When the hexagonal Ti(101̄0)/tetragonal Ga₂AsP(100) [zincblende (110)] interface is calculated with r2SCAN+rVV10 (remark: this method failed a lab check: work of separation), the work of separation is 3.18 J/m².
We ran r2SCAN+rVV10 on the bcc Cs(100)/monoclinic Ir₄Si₅(001) interface and found that its work of separation is 1.22 J/m², its shortest distance across is 3.15 Å and its contact potential is -2.26 eV.
We ran r2SCAN+rVV10 on the cubic NaF(100)/tetragonal AlInP₂(112) [zincblende (110)] interface and found that its work of separation is 0.469 J/m², its shortest distance across is 1.78 Å and its interface dipole is -2.08 eV.
When F-43m AlSb(110) on P-3m1 MgAl2C2(10-11), fit 3 is calculated with r2SCAN+rVV10, the work of separation is 0.712 J/m², the shortest distance across is 2.03 Å and the interface dipole is 0.972 eV.
We ran r2SCAN+rVV10 on the hexagonal Si₃N₄(101̄0)/cubic GaAs(110) interface and found that its work of separation is 1.53 J/m², its shortest distance across is 1.92 Å and its interface dipole is 1.86 eV.
We ran r2SCAN+rVV10 on the trigonal MgI₂(0001)/enargite Cu₃AsS₄(010) interface and found that its work of separation is 0.240 J/m², its shortest distance across is 3.64 Å and its interface dipole is -0.166 eV.
When P-3m1 MgBr2(0001) on I4/mmm K2HgO2(001) is calculated with r2SCAN+rVV10, the work of separation is 0.181 J/m², the shortest distance across is 3.36 Å and the interface dipole is 0.172 eV.
We ran r2SCAN+rVV10 on I-42d CuBS2(101) on P2/c MgWO4(110) and found that its work of separation is 0.661 J/m², its shortest distance across is 1.96 Å and its interface dipole is -0.0543 eV.
When Fm-3m MgO(100) on F-43m ZnTe(100), fit 2 is calculated with r2SCAN+rVV10, the work of separation is 0.660 J/m², the shortest distance across is 2.03 Å and the interface dipole is -1.49 eV.
We ran r2SCAN+rVV10 on the rock-salt KF(100)/cubic La₂Hf₂O₇(110) interface and found that its work of separation is 0.660 J/m², its shortest distance across is 2.17 Å and its interface dipole is -1.12 eV.
When F-43m ZnS(110) on R-3c TeO3(01-12) is calculated with r2SCAN+rVV10, the work of separation is 1.18 J/m², the shortest distance across is 1.90 Å and the interface dipole is -2.34 eV.
We ran r2SCAN+rVV10 on the cubic CdSe(110)/perovskite SrBiO₃(010) interface, lattice match 2 and found that its work of separation is 0.989 J/m², its shortest distance across is 2.20 Å and its interface dipole is 1.50 eV.